Computed values

1. CoPdNi4 [P4mm]: r2SCAN+rVV10 theoretical band gap 0.0 eV
2. Ti5Ga2N3 [R-3m], neutral Ti monovacancy (site 3 of 3), 40-atom supercell: r2SCAN+SOC density of states within about 0.4 eV of the Fermi level 0.405 states/eV per atom
3. Sc2BiO [P4/nmm], neutral O monovacancy, 32-site supercell, all Δμ = 0 relative to the elemental phases: MACE-MPA-0 (machine-learned potential) defect formation energy 6.3 eV
4. Li2UN2 [P-3m1], neutral Li-on-U antisite, 30-atom cell: SCAN+rVV10 density of states within about 0.4 eV of the Fermi level 0.529 states/eV per atom, spin polarisation near the Fermi level 86.97 %, net spin moment of the cell 7 μB, largest spin moment on one atom 1.930 μB
5. Pb5SnTe6 [P2/m], S atom occupying a Te lattice site (site 2 of 4), 1 out of 12: GGA-PBEsol substitution energy -0.1 eV
6. AtCl3 [Cmc21], O atom occupying a Cl lattice site (site 3 of 3), 1 out of 24: DSH (remark: doubtful) theoretical widest gap near the Fermi level 2.522 eV
7. Nb3W2Mo4 [P-3m1]: PET-MAD-S 1.6 (machine-learned potential) elastic constant C44 80.13 GPa, Poisson's ratio (Hill average) 0.300, longitudinal speed of sound in a polycrystal 4.908 km/s, transverse speed of sound in a polycrystal 2.625 km/s, elastic Debye temperature 343.0 K
8. MoCoGa [F-43m], Mn substituting for Co, 1 in 8: GGA-PBEsol (remark: doubtful) substitution energy 1.0 eV
9. TaPt [P4/nmm], Co atom occupying a Pt lattice site, 1 out of 16: r²SCAN substitution energy 1.5 eV
10. WPt2Cu [P4/mmm], neutral W-on-Cu antisite defect, 32-site supercell, all Δμ = 0 relative to the elemental phases: GGA-PBEsol defect formation energy 1.3 eV
11. RbNaSe [P4/nmm], (100) surface plane, film 12.0 angstroms in thickness: HSE surface energy 0.3 J/m²
12. V5Ir [Cmmm], (100) surface, 8.5 Å film: HSE work function 4.9 eV